With hybrid DFT (HSE06), we obtain for Li2S2O6·2H2O (space group Pnma, no. 62) a calculated least direct gap of 7.40 eV and a calculated band gap with spin-orbit coupling of 7.40 eV.

With hybrid DFT (HSE06), we obtain for Rb2HAsO4·2H2O (space group P21/c, no. 14) a calculated least direct gap of 6.07 eV and a calculated band gap with spin-orbit coupling of 6.05 eV.

With r2SCAN+rVV10, we obtain for NpO2(CO3) (space group Imm2, no. 44) a calculated least direct gap of 0.97 eV and a calculated band gap with spin-orbit coupling of 0.71 eV.

With hybrid DFT (HSE06), we obtain for FeSb2F8 (space group P-1, no. 2) a calculated least direct gap of 3.97 eV and a calculated band gap with spin-orbit coupling of 3.88 eV.

With hybrid DFT (HSE06), we obtain for TlMnIO6 (space group P312, no. 149) a calculated least direct gap of 2.72 eV and a calculated band gap with spin-orbit coupling of 2.71 eV.

With hybrid DFT (HSE06), we obtain for CoRh2O4 (space group Fd-3m, no. 227) a calculated least direct gap of 2.72 eV.

With hybrid DFT (HSE06), we obtain for Ba4N2BrCl (space group R-3m, no. 166) a calculated least direct gap of 1.90 eV and a calculated band gap with spin-orbit coupling of 1.89 eV.

Calculations on Rb2KRhF6 (space group I4/m, no. 87) with hybrid DFT (HSE06) yield a calculated least direct gap of 4.69 eV and a calculated band gap with spin-orbit coupling of 4.58 eV.

Calculations on Cs2TaI5Cl (space group I4mm, no. 107) with r2SCAN+rVV10 yield a calculated least direct gap of 0.50 eV and a calculated band gap with spin-orbit coupling of 0.46 eV.

With hybrid DFT (HSE06), we obtain for C10H12N2 (space group Cc) a calculated least direct gap of 3.84 eV and a calculated band gap with spin-orbit coupling of 3.84 eV.

With hybrid DFT (HSE06), we obtain for Tl2Te3O7 (space group P-1, no. 2) a calculated least direct gap of 3.77 eV, a calculated band gap with spin-orbit coupling of 3.57 eV and a calculated least direct gap with spin-orbit coupling of 3.68 eV.

Calculations on C3H8N10O (space group P-1) with r2SCAN+rVV10 yield a calculated least direct gap of 4.20 eV.

With hybrid DFT (HSE06), we obtain for TiF3 (space group Cmmm, no. 65) a calculated least direct gap of 2.67 eV.

Calculations on LiBi3O4At2 (space group Amm2, no. 38) with DFT (r2SCAN) yield a calculated least direct gap of 2.01 eV, a calculated band gap with spin-orbit coupling of 0.65 eV and a calculated least direct gap with spin-orbit coupling of 0.72 eV.

With DFT (r2SCAN), we obtain for SrAu2F8 (space group Pnnm, no. 58) a calculated least direct gap of 3.05 eV and a calculated band gap with spin-orbit coupling of 2.85 eV.

With hybrid DFT (HSE06), we obtain for NiIrO4 (space group P2/c, no. 13) a calculated least direct gap of 1.25 eV.

With hybrid DFT (HSE06), we obtain for C20H26N4O6 (space group P-1, no. 2) a calculated least direct gap of 4.57 eV and a calculated band gap with spin-orbit coupling of 4.32 eV.

Calculations on FrCdSbTe3 (space group P21/m, no. 11) with r2SCAN+rVV10 yield a calculated least direct gap of 1.54 eV, a calculated band gap with spin-orbit coupling of 1.07 eV and a calculated least direct gap with spin-orbit coupling of 1.30 eV.

Calculations on CsCeAuS3 (space group P21/m, no. 11) with r2SCAN+rVV10 yield a calculated least direct gap of 0.78 eV and a calculated band gap with spin-orbit coupling of 0.57 eV.

With hybrid DFT (HSE06), we obtain for W2NI8 (space group P-1) a calculated least direct gap of 0.54 eV.

With hybrid DFT (HSE06), we obtain for Cs3InCl4 (space group Cmcm, no. 63) a calculated least direct gap of 4.19 eV and a calculated band gap with spin-orbit coupling of 3.93 eV.

Calculations on HgBeS2 (space group Pna21, no. 33) with hybrid DFT (HSE06) yield a calculated least direct gap of 2.58 eV, a calculated band gap with spin-orbit coupling of 2.56 eV and a calculated least direct gap with spin-orbit coupling of 2.56 eV.

Calculations on Li3Cr2TiS6 (space group C2/m, no. 12) with hybrid DFT (HSE06) yield a calculated least direct gap of 1.80 eV.

With DFT (r2SCAN), we obtain for Ta2Rh2GaSb (space group I-42d) a calculated least direct gap of 0.92 eV and a calculated band gap with spin-orbit coupling of 0.88 eV.